First-principles data

* Na2LaO6I (R-3), +1% biaxial strain in the (11-20) plane: HSE calculated energy gap 4.3 eV
* platinum germanide PtGe2 (Pnnm), under biaxial strain of -2% in the (001) plane: PET-OMAD-S (machine-learned potential) lowest zone-center optical phonon frequency (negative if imaginary) 64.37 cm-1